Simulation summary

When ordered ZrTe0.25S0.75 in Pmm2, No. 25 is calculated with r²SCAN, the theoretical density is 6.256 g/cc, the nearest-neighbor distance averaged over all atoms is 2.648 angstrom, the lattice constant a is 3.535 angstrom, the b lattice parameter is 7.225 angstrom, the c-axis length is 6.118 angstrom and the mean Te–neighbor distance (6 nearest neighbors) is 2.875 angstrom.

We ran r²SCAN on Sc6Cu4AlIn in I4/mmm, No. 139 and found that its theoretical density is 5.039 g/cc, its nearest-neighbor distance averaged over all atoms is 2.832 angstrom, its lattice constant a is 4.624 angstrom, its c-axis length is 20.52 angstrom, its mean Al–neighbor distance (14 nearest neighbors) is 3.161 angstrom and its mean In–neighbor distance (14 nearest neighbors) is 3.162 angstrom.

When InGa2Sb3 in Cmc2_1, No. 36 is calculated with r²SCAN, the theoretical density is 5.559 g/cc, the nearest-neighbor distance averaged over all atoms is 2.682 angstrom, the lattice constant a is 4.417 angstrom, the b lattice parameter is 22.99 angstrom, the c-axis length is 7.290 angstrom and the mean Sb–neighbor distance (4 nearest neighbors) is 2.718 angstrom.

When ZrNb5 in C2/m is calculated with r²SCAN, the theoretical density is 8.203 g/cc, the nearest-neighbor distance averaged over all atoms is 2.822 angstrom, the lattice constant a is 10.10 angstrom, the b lattice parameter is 4.620 angstrom, the c-axis length is 5.936 angstrom and the conventional-cell β is 125.7 degrees.

We ran r²SCAN on Ge7S2Se2Te3 in R-3m, No. 166 and found that its theoretical density is 5.674 g/cc, its nearest-neighbor distance averaged over all atoms is 2.825 angstrom, its lattice constant a is 4.046 angstrom, its c-axis length is 68.96 angstrom and its mean distance between the germanium site and the 6 closest atoms is 2.857 angstrom.

When unstrained WN (phase not stated) is measured, the density is 15940 kg/m³, or 15.94 g/cm³. We ran r²SCAN on WN in Pm-3m (-2% biaxial strain in the (001) plane) and found that its theoretical density is 14.78 g/cc, its nearest-neighbor distance averaged over all atoms is 2.009 angstrom, its minimum first-shell distance around W is 2.009 angstrom, its d_max from W to its first coordination shell is 2.065 angstrom and its out-of-plane strain ε⊥ for the (001) orientation is 0.703 %.

Experimentally, TaAs2 (NbAs2 type, C2/m) has a density of 10.34 g/cm³ (X-ray density, X-ray diffraction). When TaAs2 in P6_422, No. 181 is calculated with PBEsol, the theoretical density is 11.18 g/cc, the nearest-neighbor distance averaged over all atoms is 2.772 angstrom, the lattice constant a is 4.834 angstrom, the c-axis length is 7.285 angstrom and the mean distance between the arsenic site and the 14 closest atoms is 2.975 angstrom.

When LaFeF6 in Fm-3m (+1.6% biaxial strain in the (110) plane) is calculated with HSE06, the theoretical density is 3.249 g/cc, the nearest-neighbor distance averaged over all atoms is 1.992 angstrom, the minimum first-shell distance around Fe is 1.937 angstrom, the d_max from Fe to its first coordination shell is 1.962 angstrom and the out-of-plane strain ε⊥ for the (110) orientation is -1.579 %.

We ran r²SCAN on pyrite-type GeN2 in Pa-3, No. 205 (+0.5% isotropic strain within the (001) plane) and found that its theoretical density is 6.479 g/cc, its nearest-neighbor distance averaged over all atoms is 1.638 angstrom, its minimum first-shell distance around Ge is 2.005 angstrom, its d_max from Ge to its first coordination shell is 2.019 angstrom and its out-of-plane strain ε⊥ for the (001) orientation is -0.236 %.

Measurements on NbTe2 (C2/m) find a density of 7.6 g/cm³. We ran r2SCAN+D3(BJ) on NbTe2 in R3m and found that its theoretical density is 7.168 g/cc, its nearest-neighbor distance averaged over all atoms is 2.795 angstrom, its lattice constant a is 3.684 angstrom, its c-axis length is 20.59 angstrom and its mean distance between the tellurium site and the 3 closest atoms is 2.796 angstrom.

When MoZr3STe7 in P3m1, No. 156 is calculated with r2SCAN+rVV10, the theoretical density is 6.338 g/cc, the nearest-neighbor distance averaged over all atoms is 2.805 angstrom, the lattice constant a is 3.840 angstrom, the c-axis length is 26.57 angstrom and the mean distance between the molybdenum site and the 6 closest atoms is 2.777 angstrom.

When TiSnO4 in Pmma, No. 51 (2:2 superlattice) is calculated with r²SCAN, the theoretical density is 5.058 g/cc, the nearest-neighbor distance averaged over all atoms is 1.978 angstrom, the lattice constant a is 3.912 angstrom, the b lattice parameter is 3.849 angstrom, the c-axis length is 10.05 angstrom and the mean Ti–neighbor distance (6 nearest neighbors) is 1.977 angstrom.

We ran r²SCAN on AgNaSn2Cl6 in R3, No. 146 and found that its theoretical density is 3.265 g/cc, its nearest-neighbor distance averaged over all atoms is 2.621 angstrom, its lattice constant a is 7.354 angstrom, its c-axis length is 18.93 angstrom and its mean distance between the silver site and the 6 closest atoms is 2.792 angstrom.

When LaY3Se4 in Pm-3m, No. 221 is calculated with PBEsol, the theoretical density is 6.184 g/cc, the nearest-neighbor distance averaged over all atoms is 2.893 angstrom, the lattice constant a is 5.786 angstrom, the mean La–neighbor distance (6 nearest neighbors) is 2.893 angstrom and the mean Y–neighbor distance (6 nearest neighbors) is 2.893 angstrom.

We ran r²SCAN on Be2Cd2STe3 in P-4m2, No. 115 and found that its theoretical density is 5.248 g/cc, its nearest-neighbor distance averaged over all atoms is 2.523 angstrom, its lattice constant a is 4.124 angstrom, its c-axis length is 12.23 angstrom and its mean distance between the cadmium site and the 4 closest atoms is 2.781 angstrom.

In experiments on Hf0.5Ti0.5O2 (Pbcn), the density is 7.21 g/cm³. When ordered Hf0.5Ti0.5O2 in Pmn2_1, No. 31 is calculated with r²SCAN, the theoretical density is 8.547 g/cc, the nearest-neighbor distance averaged over all atoms is 2.014 angstrom, the lattice constant a is 3.278 angstrom, the b lattice parameter is 5.357 angstrom, the c-axis length is 6.424 angstrom and the mean distance between the titanium site and the 9 closest atoms is 2.268 angstrom.